Q: What does DFT (r2SCAN) give for Sr2LaPd4Sn3 in P-4m2, No. 115?
A: The permittivity at 633 nm (ε1) is -3.2 and the permittivity at 633 nm (ε2) is 9.7.

Q: What does DFT (r2SCAN) give for ZrIr2Si2 in I4/mmm, No. 139?
A: The permittivity at 633 nm (ε1) is 1.2 and the permittivity at 633 nm (ε2) is 16.

Q: What does DFT (r2SCAN) give for PdPt2In4 in R-3m?
A: The permittivity at 633 nm (ε1) is -8.8 and the permittivity at 633 nm (ε2) is 11.

Task: estimate the DFT (r2SCAN) result for CaAg6Zn6 in Immm, No. 71.
Answer: permittivity at 633 nm (ε1) -20 and permittivity at 633 nm (ε2) 12

Q: What does DFT (r2SCAN) give for ordered Ta0.75Nb0.25V2 in P3m1, No. 156?
A: The permittivity at 633 nm (ε1) is 6.0 and the permittivity at 633 nm (ε2) is 38.

Q: What does DFT (r2SCAN) give for VRu2Ir in P1, No. 1?
A: The permittivity at 633 nm (ε1) is 6.0 and the permittivity at 633 nm (ε2) is 49.

Task: estimate the DFT (r2SCAN) result for Zr3RhIrIn3 in P-6, No. 174.
Answer: permittivity at 633 nm (ε1) 0.77 and permittivity at 633 nm (ε2) 26

Task: estimate the r2SCAN+rVV10 result for Bi2AuSe2 in P21/m, No. 11.
Answer: permittivity at 633 nm (ε1) 9.7 and permittivity at 633 nm (ε2) 23

Task: estimate the DFT (r2SCAN) result for CaNiIn2 in Cmcm, No. 63.
Answer: permittivity at 633 nm (ε1) 2.1 and permittivity at 633 nm (ε2) 18

Q: What does DFT (r2SCAN) give for MgAu5Ga in P4/mmm?
A: The permittivity at 633 nm (ε1) is -17 and the permittivity at 633 nm (ε2) is 8.8.

Task: estimate the DFT (r2SCAN) result for VCrP2 in P-3m1, No. 164.
Answer: permittivity at 633 nm (ε1) 2.4 and permittivity at 633 nm (ε2) 17

Q: What does DFT (r2SCAN) give for Mg4AuZn in I422, No. 97?
A: The permittivity at 633 nm (ε1) is -26 and the permittivity at 633 nm (ε2) is 13.

Q: What does DFT (r2SCAN) give for Sr2Ag12Al5 in R-3m, No. 166?
A: The permittivity at 633 nm (ε1) is -17 and the permittivity at 633 nm (ε2) is 13.

Task: estimate the DFT (r2SCAN) result for Mg3W2Al18 in Fd-3m, No. 227.
Answer: permittivity at 633 nm (ε1) -6.5 and permittivity at 633 nm (ε2) 41

Task: estimate the DFT (r2SCAN) result for CoNiPd2 in P4/mmm, No. 123.
Answer: permittivity at 633 nm (ε1) -17 and permittivity at 633 nm (ε2) 23

Q: What does DFT (r2SCAN) give for Y2Pt3AgGa4 in P-4m2, No. 115?
A: The permittivity at 633 nm (ε1) is -8.9 and the permittivity at 633 nm (ε2) is 12.